Computed values

With r²SCAN, we obtain for a H atom occupying an O lattice site in rhombohedral YOF (remark: may be far off, from a poor partition) a Bader charge of the H atom in charge state +1 of -0.70 e and a Bader charge of the H atom in charge state -1 of -0.69 e.